Calculated properties

[PBE0-D3(BJ)/SMD//B3LYP-D4 with 12 explicit outer waters] reaction [Co(H₂O)₆]³⁺ + Cl⁻ ⇌ [CoCl(H₂O)₅]²⁺ + H₂O in aqueous solution (remark: the same calculation in ωB97M-V/SMD missed its lab check; the method's mean absolute error on like measurements is 2.2 log units): log10 of the binding constant at 25 °C = 1.0
[ωB97M-V/C-PCM//B3LYP-D4 with no outer waters] substitution of CHN₄⁻ for H₂O in aqueous [In(H₂O)₆]³⁺ to form [In(CHN₄)(H₂O)₅]²⁺, ligand, in any protonation state: tetrazolate (remark: the same calculation in ωB97M-V/SMD missed its lab check): log10 of the binding constant at 25 °C = 13.8
[ωB97M-V/SMD//B3LYP-D4 with no outer waters] the aqueous equilibrium [Y(H2O)8]³⁺ + SO4²⁻ ⇌ [Y(SO4)(H2O)7]⁺ + H2O, ligand, in any protonation state: sulfate (remark: this method missed its lab check; the method's mean absolute error on like measurements is 8.1 log units): log10 of the binding constant at 25 °C = 11.5, standard Gibbs energy of reaction at 25 °C = -65.9 kJ/mol
[PBE0-D3(BJ)/SMD//B3LYP-D4 with 12 explicit outer waters] aqueous-phase substitution reaction [Au(H₂O)₂]⁺ + C₂H₃N₃ → [Au(C₂H₃N₃)(H₂O)]⁺ + H₂O, ligand, in any protonation state: 1,2,4-triazole (remark: the same calculation in ωB97M-V/SMD missed its lab check; the method's mean absolute error on like measurements is 2.2 log units): log10 of the binding constant at 25 °C = 8.0
[ωB97M-V/C-PCM//B3LYP-D4 with no outer waters] aqueous-phase ligand exchange [Cu(H₂O)₄]⁺ + C₅H₈NO₂⁻ → [Cu(C₅H₈NO₂)(H₂O)] + 3 H₂O, ligand, in any protonation state: L-prolinate (remark: the same calculation in ωB97M-V/SMD missed its lab check): log10 of the binding constant at 25 °C = 12.9
[r2SCAN-D4/SMD//B3LYP-D4 with 12 explicit outer waters] [Ru(H₂O)₆]²⁺ + NH₃ ⇌ [Ru(NH₃)(H₂O)₅]²⁺ + H₂O in water (remark: the same calculation in ωB97M-V/SMD missed its lab check; the method's mean absolute error on like measurements is 1.9 log units; a structure keeps a stray imaginary mode): log10 of the binding constant at 25 °C = 9.8
[ωB97M-V/SMD//B3LYP-D4 with no outer waters] aqueous ligand substitution [Fe(C₂H₉N₂)(OH)(H₂O)₄]³⁺ + C₂H₈N₂ → [Fe(C₂H₈N₂)₂(H₂O)₂]³⁺ + 3 H₂O, ligand, in any protonation state: ethylenediamine (remark: this method missed its lab check; the method's mean absolute error on like measurements is 8.1 log units): log10 of the binding constant at 25 °C = 10.9, standard Gibbs energy of reaction at 25 °C = -62.1 kJ/mol
[r2SCAN-D4/SMD//B3LYP-D4 with 12 explicit outer waters] aqueous-phase ligand exchange [Cu(H₂O)₄]⁺ + CH₃S⁻ → [Cu(CH₃S)(H₂O)₂] + 2 H₂O, ligand, in any protonation state: methanethiolate (remark: the same calculation in ωB97M-V/SMD missed its lab check; the method's mean absolute error on like measurements is 1.9 log units; a structure keeps a stray imaginary mode): log10 of the binding constant at 25 °C = 12.9
[ωB97M-V/SMD//B3LYP-D4 with 12 explicit outer waters plus a DLPNO-CCSD(T) correction found without them] displacement of one H₂O from [Zn(HO₂)₂(H₂O)₃] by HO₂⁻ to yield [Zn(HO₂)₃(H₂O)₂]⁻ in water, ligand, in any protonation state: peroxide (remark: the same calculation in ωB97M-V/SMD missed its lab check; the method's mean absolute error on like measurements is 2.3 log units): log10 of the binding constant at 25 °C = -0.6
[LC-ωPBE-D3(BJ)/SMD//B3LYP-D4 with no outer waters] complexation equilibrium [VO(H₂O)₅]²⁺ + F⁻ ⇌ [VOF(H₂O)₄]⁺ + H₂O in water (remark: the same calculation in ωB97M-V/SMD missed its lab check; the method's mean absolute error on like measurements is 8.8 log units): log10 of the binding constant at 25 °C = 21.0
[ωB97M-V/C-PCM//B3LYP-D4 with no outer waters] aqueous equilibrium [Bi(H2O)8]³⁺ + C6H5N3 ⇌ [Bi(C6H5N3)(H2O)8]³⁺, ligand, in any protonation state: benzotriazole (remark: the same calculation in ωB97M-V/SMD missed its lab check): log10 of the binding constant at 25 °C = 1.3
[r2SCAN-D4/SMD//B3LYP-D4 with no outer waters] reaction of [Ni(H₂O)₆]²⁺ with C₄H₅NO₄²⁻ in water to give [Ni(C₄H₅NO₄)(H₂O)₃] and 3 H₂O, ligand, in any protonation state: iminodiacetate (remark: the same calculation in ωB97M-V/SMD missed its lab check; the method's mean absolute error on like measurements is 8.8 log units): log10 of the binding constant at 25 °C = 23.3
[ωB97M-V/SMD//B3LYP-D4 with 12 explicit outer waters plus a DLPNO-CCSD(T) correction found without them] the aqueous equilibrium [Pt(H2O)4]²⁺ + C6H5N3 ⇌ [Pt(C6H5N3)(H2O)3]²⁺ + H2O, ligand, in any protonation state: benzotriazole (remark: the same calculation in ωB97M-V/SMD missed its lab check; the method's mean absolute error on like measurements is 2.3 log units): log10 of the binding constant at 25 °C = 12.0
[DLPNO-CCSD(T)/CBS//B3LYP-D4 plus ωB97M-V/SMD solvation with no outer waters] aqueous ligand substitution [Co(H₂O)₆]³⁺ + C₂H₇NO → [Co(C₂H₇NO)(H₂O)₄]³⁺ + 2 H₂O, ligand, in any protonation state: ethanolamine (remark: the same calculation in ωB97M-V/SMD missed its lab check; the method's mean absolute error on like measurements is 9.5 log units): log10 of the binding constant at 25 °C = 18.6
[LC-ωPBE-D3(BJ)/SMD//B3LYP-D4 with no outer waters] formation of [Fe(NO₃)(H₂O)₅]⁺ from [Fe(H₂O)₆]²⁺ and NO₃⁻ with release of H₂O in aqueous solution, ligand, in any protonation state: nitrate (remark: the same calculation in ωB97M-V/SMD missed its lab check; the method's mean absolute error on like measurements is 8.8 log units): log10 of the binding constant at 25 °C = 1.2
[PBE0-D3(BJ)/SMD//B3LYP-D4 with 12 explicit outer waters] complexation equilibrium [InCl(H₂O)₅]²⁺ + Cl⁻ ⇌ [InCl₂(H₂O)₄]⁺ + H₂O in water (remark: the same calculation in ωB97M-V/SMD missed its lab check; the method's mean absolute error on like measurements is 2.2 log units): log10 of the binding constant at 25 °C = 5.4